First-principles data

| crystal | case | method | remark | result |
|---|---|---|---|---|
| pyrrole adsorbed on bare monoclinic WO3(001) | molecularly adsorbed at 0.92 per nm² | ωB97M-V//r2SCAN+rVV10 | - | adsorption energy E_ads (negative = exothermic) -0.90 eV |
| SiI3CH3 adsorbate on the silicon-terminated (112) face of tetragonal-phase WSi2 | - | rev-vdW-DF2 | this method missed its lab check | E_ads (negative if bound) -0.78 eV; ΔE_form (ref. CH4(g), SiH4(g), HI(g), H2(g)) -2.73 eV |
| Ni(iPr-amd)2 adsorbed on Si-terminated NiSi2(111) | iPr-amd: N,N'-diisopropylacetamidinate | RPBE//rev-vdW-DF2 | the same calculation in rev-vdW-DF2 missed its lab check | E_ads (negative if bound) -0.10 eV; energy of formation from Ni(s), CH4(g), NH3(g) and H2(g) 18.44 eV |
| SiH3(NMe2) adsorbed on Si0.5Ge0.5(100), with OH on each dimer's Si and H on its Ge, on alternate sides of the row | molecularly adsorbed at 0.82 per nm² | RPBE-D3//r2SCAN+rVV10 | not checked against measurements; one random arrangement of the alloy | adsorption energy E_ads (negative = exothermic) -0.62 eV |